Relaxed structures from a DFT study of these cases, among others:
- the reaction NH2(surface) + HF(g) → F(surface) + NH3(g) on GaN(10-10), with one NH2 on each top Ga and one H on each top N, after replacing 1.0 NH2 per nm² by F
- the reaction NH2(surface) + 1/2 F2(g) → F(surface) + 1/2 N2(g) + H2(g) on GaN(10-10), with one NH2 on each top Ga and one H on each top N, after replacing 1.0 NH2 per nm² by F
- the reaction NH2(surface) + HF(g) → F(surface) + NH3(g) on GaN(10-10), with one NH2 on each top Ga and one H on each top N, after replacing 2.0 NH2 per nm² by F
- the reaction NH2(surface) + 1/2 F2(g) → F(surface) + 1/2 N2(g) + H2(g) on GaN(10-10), with one NH2 on each top Ga and one H on each top N, after replacing 2.0 NH2 per nm² by F
- the reaction NH2(surface) + HF(g) → F(surface) + NH3(g) on GaN(10-10), with one NH2 on each top Ga and one H on each top N, after replacing 4.1 NH2 per nm² by F
- the reaction NH2(surface) + 1/2 F2(g) → F(surface) + 1/2 N2(g) + H2(g) on GaN(10-10), with one NH2 on each top Ga and one H on each top N, after replacing 4.1 NH2 per nm² by F
- the removal of one surface atom as GaF3(g) on GaN(10-10), with one NH2 on each top Ga and one H on each top N, after replacing 4.1 NH2 per nm² by F
- the reaction NH2(surface) + HF(g) → F(surface) + NH3(g) on GaN(10-10), with one NH2 on each top Ga and one H on each top N, after replacing 6.1 NH2 per nm² by F

They can include metastable forms and reference structures, such as a clean host or a free molecule. Learned potentials proposed many of the starting structures, and made any amorphous part.

The surface at one coverage (FGa48H34N59), relaxed in r2SCAN+rVV10 with the first 72 atoms held:
142
Lattice="10.8451 0 0 -4.9375 9.0948 0 0 0 34" pbc="T T F"
H 2.153 0.94 2
H 4.947 2.454 2.001
H 7.739 3.969 2
H -0.313 5.485 2.001
H 2.476 7.003 2
H 5.271 8.517 2.001
H 4.32 0.944 2.148
H 7.113 2.458 2.148
H -0.94 3.975 2.149
H 1.854 5.49 2.149
H 4.644 7.007 2.148
H -3.407 8.523 2.148
N 1.445 0.383 2.471
N 4.237 1.899 2.471
N 7.03 3.414 2.471
N -1.023 4.93 2.472
N 1.769 6.446 2.472
N 4.561 7.962 2.471
H 8.385 1.216 3.479
H 0.332 2.733 3.479
H 3.125 4.248 3.479
H 5.918 5.764 3.479
H -2.135 7.279 3.479
H 0.656 8.796 3.479
Ga 1.394 0.711 4.309
Ga 4.186 2.227 4.309
Ga 6.979 3.743 4.309
Ga -1.074 5.258 4.31
Ga 1.718 6.775 4.31
Ga 4.51 8.29 4.309
N 8.537 0.934 4.448
N 0.484 2.45 4.448
N 3.276 3.966 4.448
N 6.068 5.481 4.448
N -1.985 6.997 4.448
N 0.807 8.513 4.448
Ga 6.809 0.778 5.312
N 3.084 0.95 5.274
Ga -1.244 2.294 5.312
N 5.876 2.466 5.274
Ga 1.548 3.81 5.312
N 8.668 3.982 5.274
Ga 4.341 5.326 5.312
N 0.615 5.498 5.275
Ga -3.712 6.841 5.312
N 3.407 7.013 5.274
Ga -0.92 8.357 5.312
N 6.199 8.529 5.274
N 7.122 0.198 7.128
Ga 2.79 1.514 7.105
N -0.93 1.714 7.127
Ga 5.582 3.03 7.106
N 1.862 3.23 7.127
Ga 8.374 4.546 7.106
N 4.654 4.745 7.127
Ga 0.321 6.062 7.106
N -3.399 6.261 7.127
Ga 3.113 7.577 7.106
N -0.607 7.777 7.128
Ga 5.905 9.093 7.105
Ga 5.421 0.001 8.048
N 1.697 0.198 8.031
Ga 8.213 1.517 8.047
N 4.489 1.714 8.031
Ga 0.16 3.033 8.048
N 7.282 3.229 8.032
Ga 2.952 4.549 8.048
N -0.771 4.745 8.032
Ga 5.745 6.064 8.048
N 2.021 6.261 8.031
Ga -2.309 7.58 8.048
N 4.813 7.777 8.031
Ga 1.393 0.757 9.863
N 8.515 0.953 9.876
Ga 4.188 2.272 9.865
N 0.464 2.472 9.877
Ga 6.976 3.79 9.865
N 3.262 3.989 9.876
Ga -1.076 5.306 9.865
N 6.049 5.505 9.88
Ga 1.717 6.823 9.865
N -2.003 7.02 9.879
Ga 4.508 8.334 9.865
N 0.79 8.537 9.88
Ga 6.818 0.757 10.808
N 3.093 0.952 10.782
Ga 9.604 2.271 10.789
N 5.887 2.472 10.786
Ga 1.563 3.794 10.787
N 8.678 3.988 10.79
Ga 4.351 5.306 10.809
N 0.625 5.503 10.789
Ga -3.702 6.82 10.804
N 3.416 7.018 10.789
Ga -0.909 8.336 10.804
N 6.21 8.533 10.786
Ga 10.833 0.005 12.606
N 7.132 0.201 12.638
Ga 2.789 1.527 12.604
N 9.911 1.706 12.619
Ga 5.569 3.047 12.61
N 1.869 3.231 12.614
Ga 8.358 4.567 12.612
N 4.655 4.753 12.637
Ga 0.319 6.085 12.612
N -3.395 6.271 12.635
Ga 3.105 7.59 12.613
N -0.599 7.783 12.634
N 1.706 0.176 13.49
N 4.505 1.679 13.475
Ga 0.172 3.018 13.484
N 7.292 3.204 13.486
N -0.754 4.715 13.489
N 2.04 6.223 13.493
N 4.824 7.749 13.49
Ga 8.237 1.491 13.604
Ga 2.982 4.501 13.606
Ga 5.771 6.037 13.604
Ga -2.278 7.554 13.6
Ga 0.513 9.075 13.601
H 1.53 0.529 14.434
H 4.269 2.084 14.396
H 7.075 3.548 14.428
H -0.956 5.038 14.442
H 1.824 6.562 14.437
H 4.618 8.122 14.425
F 0.48 2.461 15.177
N 8.678 0.908 15.339
N 3.316 3.73 15.276
N 6.128 5.423 15.345
N -1.896 6.935 15.335
N 0.891 8.451 15.341
H 9.559 1.333 15.625
H 7.084 5.641 15.616
H -0.94 7.167 15.597
H 1.861 8.621 15.593
H 2.495 3.561 15.847
H 4.038 4.17 15.832
H 8.002 1.184 16.044
H 5.531 5.818 16.064
H -2.494 7.305 16.066
H 0.33 8.879 16.07

The surface at one coverage (F2Ga48H32N58), relaxed in r2SCAN+rVV10 with the first 72 atoms held:
140
Lattice="10.8451 0 0 -4.9375 9.0948 0 0 0 34" pbc="T T F"
H 2.153 0.94 2
H 4.947 2.454 2.001
H 7.739 3.969 2
H -0.313 5.485 2.001
H 2.476 7.003 2
H 5.271 8.517 2.001
H 4.32 0.944 2.148
H 7.113 2.458 2.148
H -0.94 3.975 2.149
H 1.854 5.49 2.149
H 4.644 7.007 2.148
H -3.407 8.523 2.148
N 1.445 0.383 2.471
N 4.237 1.899 2.471
N 7.03 3.414 2.471
N -1.023 4.93 2.472
N 1.769 6.446 2.472
N 4.561 7.962 2.471
H 8.385 1.216 3.479
H 0.332 2.733 3.479
H 3.125 4.248 3.479
H 5.918 5.764 3.479
H -2.135 7.279 3.479
H 0.656 8.796 3.479
Ga 1.394 0.711 4.309
Ga 4.186 2.227 4.309
Ga 6.979 3.743 4.309
Ga -1.074 5.258 4.31
Ga 1.718 6.775 4.31
Ga 4.51 8.29 4.309
N 8.537 0.934 4.448
N 0.484 2.45 4.448
N 3.276 3.966 4.448
N 6.068 5.481 4.448
N -1.985 6.997 4.448
N 0.807 8.513 4.448
Ga 6.809 0.778 5.312
N 3.084 0.95 5.274
Ga -1.244 2.294 5.312
N 5.876 2.466 5.274
Ga 1.548 3.81 5.312
N 8.668 3.982 5.274
Ga 4.341 5.326 5.312
N 0.615 5.498 5.275
Ga -3.712 6.841 5.312
N 3.407 7.013 5.274
Ga -0.92 8.357 5.312
N 6.199 8.529 5.274
N 7.122 0.198 7.128
Ga 2.79 1.514 7.105
N -0.93 1.714 7.127
Ga 5.582 3.03 7.106
N 1.862 3.23 7.127
Ga 8.374 4.546 7.106
N 4.654 4.745 7.127
Ga 0.321 6.062 7.106
N -3.399 6.261 7.127
Ga 3.113 7.577 7.106
N -0.607 7.777 7.128
Ga 5.905 9.093 7.105
Ga 5.421 0.001 8.048
N 1.697 0.198 8.031
Ga 8.213 1.517 8.047
N 4.489 1.714 8.031
Ga 0.16 3.033 8.048
N 7.282 3.229 8.032
Ga 2.952 4.549 8.048
N -0.771 4.745 8.032
Ga 5.745 6.064 8.048
N 2.021 6.261 8.031
Ga -2.309 7.58 8.048
N 4.813 7.777 8.031
Ga 1.393 0.756 9.866
N 8.518 0.958 9.881
Ga 4.186 2.275 9.864
N 0.462 2.468 9.877
Ga 6.98 3.785 9.866
N 3.257 3.989 9.878
Ga -1.076 5.305 9.864
N 6.051 5.5 9.874
Ga 1.72 6.821 9.866
N -2.006 7.02 9.877
Ga 4.508 8.34 9.866
N 0.793 8.536 9.877
Ga 6.82 0.757 10.81
N 3.095 0.955 10.789
Ga -1.234 2.272 10.81
N 5.884 2.468 10.786
Ga 1.552 3.786 10.791
N -2.164 3.987 10.787
Ga 4.354 5.309 10.794
N 0.625 5.501 10.786
Ga 7.135 6.819 10.794
N 3.419 7.021 10.789
Ga -0.906 8.339 10.789
N 6.208 8.535 10.793
Ga 10.829 0.017 12.618
N 7.124 0.205 12.64
Ga 2.788 1.528 12.613
N -0.924 1.721 12.642
Ga 5.581 3.039 12.611
N 1.859 3.223 12.621
Ga 8.361 4.554 12.61
N 4.664 4.745 12.621
Ga 0.315 6.08 12.609
N 7.437 6.255 12.622
Ga 3.107 7.601 12.616
N -0.603 7.782 12.618
N 1.715 0.169 13.492
N 4.507 1.683 13.497
N 7.296 3.196 13.482
Ga 2.965 4.537 13.495
N -0.763 4.729 13.49
N 2.042 6.225 13.48
Ga -2.302 7.564 13.496
N 4.832 7.744 13.494
Ga 8.238 1.494 13.611
Ga 0.185 3.008 13.609
Ga 5.767 6.02 13.614
Ga 0.513 9.049 13.611
H 1.52 0.513 14.441
H 4.325 2.029 14.443
H 7.077 3.611 14.403
H -0.941 5.074 14.436
H 1.813 6.606 14.413
H 4.609 8.078 14.438
F 3.299 3.954 15.171
F -2.022 7.018 15.188
N 8.59 0.864 15.346
N 0.627 2.42 15.336
N 6.169 5.295 15.288
N 0.845 8.269 15.272
H 9.553 1.029 15.624
H 1.505 2.841 15.636
H 6.805 5.862 15.839
H 0.03 8.092 15.847
H 1.576 8.693 15.83
H 5.354 5.074 15.851
H -0.053 2.663 16.048
H 8.011 1.266 16.075

The surface at one coverage (F4Ga48H28N56), relaxed in r2SCAN+rVV10 with the first 72 atoms held:
136
Lattice="10.8451 0 0 -4.9375 9.0948 0 0 0 34" pbc="T T F"
H 2.153 0.94 2
H 4.947 2.454 2.001
H 7.739 3.969 2
H -0.313 5.485 2.001
H 2.476 7.003 2
H 5.271 8.517 2.001
H 4.32 0.944 2.148
H 7.113 2.458 2.148
H -0.94 3.975 2.149
H 1.854 5.49 2.149
H 4.644 7.007 2.148
H -3.407 8.523 2.148
N 1.445 0.383 2.471
N 4.237 1.899 2.471
N 7.03 3.414 2.471
N -1.023 4.93 2.472
N 1.769 6.446 2.472
N 4.561 7.962 2.471
H 8.385 1.216 3.479
H 0.332 2.733 3.479
H 3.125 4.248 3.479
H 5.918 5.764 3.479
H -2.135 7.279 3.479
H 0.656 8.796 3.479
Ga 1.394 0.711 4.309
Ga 4.186 2.227 4.309
Ga 6.979 3.743 4.309
Ga -1.074 5.258 4.31
Ga 1.718 6.775 4.31
Ga 4.51 8.29 4.309
N 8.537 0.934 4.448
N 0.484 2.45 4.448
N 3.276 3.966 4.448
N 6.068 5.481 4.448
N -1.985 6.997 4.448
N 0.807 8.513 4.448
Ga 6.809 0.778 5.312
N 3.084 0.95 5.274
Ga -1.244 2.294 5.312
N 5.876 2.466 5.274
Ga 1.548 3.81 5.312
N 8.668 3.982 5.274
Ga 4.341 5.326 5.312
N 0.615 5.498 5.275
Ga -3.712 6.841 5.312
N 3.407 7.013 5.274
Ga -0.92 8.357 5.312
N 6.199 8.529 5.274
N 7.122 0.198 7.128
Ga 2.79 1.514 7.105
N -0.93 1.714 7.127
Ga 5.582 3.03 7.106
N 1.862 3.23 7.127
Ga 8.374 4.546 7.106
N 4.654 4.745 7.127
Ga 0.321 6.062 7.106
N -3.399 6.261 7.127
Ga 3.113 7.577 7.106
N -0.607 7.777 7.128
Ga 5.905 9.093 7.105
Ga 5.421 0.001 8.048
N 1.697 0.198 8.031
Ga 8.213 1.517 8.047
N 4.489 1.714 8.031
Ga 0.16 3.033 8.048
N 7.282 3.229 8.032
Ga 2.952 4.549 8.048
N -0.771 4.745 8.032
Ga 5.745 6.064 8.048
N 2.021 6.261 8.031
Ga -2.309 7.58 8.048
N 4.813 7.777 8.031
Ga 1.395 0.758 9.868
N 8.517 0.955 9.876
Ga 4.187 2.272 9.868
N 0.466 2.472 9.877
Ga 6.978 3.788 9.868
N 3.258 3.985 9.87
Ga -1.073 5.305 9.868
N 6.048 5.502 9.877
Ga 1.719 6.819 9.868
N -2.003 7.019 9.877
Ga 4.509 8.336 9.868
N 0.79 8.532 9.87
Ga 6.811 0.753 10.796
N 3.093 0.953 10.789
Ga 9.61 2.273 10.787
N 5.889 2.471 10.789
Ga 1.564 3.792 10.796
N 8.679 3.987 10.801
Ga 4.342 5.3 10.796
N 0.624 5.501 10.789
Ga -3.704 6.82 10.787
N 3.421 7.019 10.789
Ga -0.904 8.34 10.796
N 6.21 8.535 10.801
Ga 10.836 0.015 12.629
N 7.114 0.19 12.615
Ga 2.797 1.535 12.62
N 9.914 1.713 12.626
Ga 5.563 3.036 12.62
N 1.871 3.231 12.616
Ga 8.367 4.562 12.629
N 4.646 4.737 12.615
Ga 0.328 6.083 12.62
N 7.446 6.26 12.626
Ga 3.094 7.584 12.62
N -0.598 7.779 12.616
N 1.714 0.174 13.505
Ga 8.211 1.493 13.512
N 4.514 1.67 13.487
Ga 0.181 3.021 13.513
N 7.295 3.203 13.504
N -0.755 4.721 13.505
Ga 5.742 6.04 13.512
N 2.046 6.217 13.487
Ga -2.288 7.569 13.513
N 4.826 7.75 13.504
Ga 2.976 4.504 13.631
Ga 0.507 9.052 13.631
H 4.29 2.085 14.41
H 1.821 6.632 14.41
H 1.548 0.498 14.462
H 7.113 3.518 14.462
H -0.92 5.046 14.462
H 4.645 8.066 14.462
F 8.472 0.869 15.162
F 0.564 2.463 15.163
F 6.004 5.416 15.162
F -1.905 7.011 15.163
N 3.395 3.745 15.277
N 0.925 8.292 15.277
H 2.588 3.514 15.846
H 4.043 4.295 15.831
H 0.117 8.059 15.844
H 1.572 8.842 15.833

The surface at one coverage (F6Ga48H24N54), relaxed in r2SCAN+rVV10 with the first 72 atoms held:
132
Lattice="10.8451 0 0 -4.9375 9.0948 0 0 0 34" pbc="T T F"
H 2.153 0.94 2
H 4.947 2.454 2.001
H 7.739 3.969 2
H -0.313 5.485 2.001
H 2.476 7.003 2
H 5.271 8.517 2.001
H 4.32 0.944 2.148
H 7.113 2.458 2.148
H -0.94 3.975 2.149
H 1.854 5.49 2.149
H 4.644 7.007 2.148
H -3.407 8.523 2.148
N 1.445 0.383 2.471
N 4.237 1.899 2.471
N 7.03 3.414 2.471
N -1.023 4.93 2.472
N 1.769 6.446 2.472
N 4.561 7.962 2.471
H 8.385 1.216 3.479
H 0.332 2.733 3.479
H 3.125 4.248 3.479
H 5.918 5.764 3.479
H -2.135 7.279 3.479
H 0.656 8.796 3.479
Ga 1.394 0.711 4.309
Ga 4.186 2.227 4.309
Ga 6.979 3.743 4.309
Ga -1.074 5.258 4.31
Ga 1.718 6.775 4.31
Ga 4.51 8.29 4.309
N 8.537 0.934 4.448
N 0.484 2.45 4.448
N 3.276 3.966 4.448
N 6.068 5.481 4.448
N -1.985 6.997 4.448
N 0.807 8.513 4.448
Ga 6.809 0.778 5.312
N 3.084 0.95 5.274
Ga -1.244 2.294 5.312
N 5.876 2.466 5.274
Ga 1.548 3.81 5.312
N 8.668 3.982 5.274
Ga 4.341 5.326 5.312
N 0.615 5.498 5.275
Ga -3.712 6.841 5.312
N 3.407 7.013 5.274
Ga -0.92 8.357 5.312
N 6.199 8.529 5.274
N 7.122 0.198 7.128
Ga 2.79 1.514 7.105
N -0.93 1.714 7.127
Ga 5.582 3.03 7.106
N 1.862 3.23 7.127
Ga 8.374 4.546 7.106
N 4.654 4.745 7.127
Ga 0.321 6.062 7.106
N -3.399 6.261 7.127
Ga 3.113 7.577 7.106
N -0.607 7.777 7.128
Ga 5.905 9.093 7.105
Ga 5.421 0.001 8.048
N 1.697 0.198 8.031
Ga 8.213 1.517 8.047
N 4.489 1.714 8.031
Ga 0.16 3.033 8.048
N 7.282 3.229 8.032
Ga 2.952 4.549 8.048
N -0.771 4.745 8.032
Ga 5.745 6.064 8.048
N 2.021 6.261 8.031
Ga -2.309 7.58 8.048
N 4.813 7.777 8.031
Ga 1.395 0.756 9.871
N 8.519 0.954 9.871
Ga 4.188 2.271 9.871
N 0.466 2.47 9.871
Ga 6.98 3.787 9.871
N 3.258 3.985 9.871
Ga -1.073 5.303 9.871
N 6.05 5.501 9.871
Ga 1.719 6.819 9.871
N -2.003 7.017 9.871
Ga 4.511 8.335 9.871
N 0.789 8.533 9.871
Ga 6.818 0.756 10.785
N 3.095 0.955 10.801
Ga 9.611 2.272 10.785
N 5.887 2.47 10.801
Ga 1.558 3.788 10.785
N 8.679 3.986 10.801
Ga 4.35 5.304 10.786
N 0.626 5.502 10.801
Ga 7.142 6.819 10.786
N 3.418 7.018 10.801
Ga -0.911 8.335 10.785
N 6.21 8.534 10.801
Ga 10.837 0.012 12.636
N 7.124 0.193 12.607
Ga 2.784 1.528 12.636
N 9.916 1.709 12.607
Ga 5.576 3.044 12.636
N 1.863 3.224 12.607
Ga 8.368 4.559 12.636
N 4.655 4.74 12.607
Ga 0.315 6.075 12.636
N 7.447 6.256 12.607
Ga 3.108 7.591 12.636
N -0.606 7.772 12.607
N 1.718 0.163 13.516
Ga 8.227 1.49 13.532
N 4.51 1.679 13.516
Ga 0.174 3.006 13.532
N 7.302 3.194 13.516
Ga 2.966 4.521 13.532
N -0.751 4.71 13.516
Ga 5.759 6.037 13.532
N 2.041 6.226 13.516
Ga -2.294 7.553 13.532
N 4.833 7.742 13.516
Ga 0.498 9.069 13.531
H 1.536 0.499 14.468
H 4.327 2.015 14.468
H 7.12 3.53 14.468
H -0.933 5.046 14.468
H 1.859 6.562 14.468
H 4.651 8.078 14.468
F 8.593 0.817 15.124
F 0.54 2.333 15.124
F 3.331 3.848 15.124
F 6.123 5.364 15.124
F -1.929 6.88 15.124
F 0.863 8.396 15.124
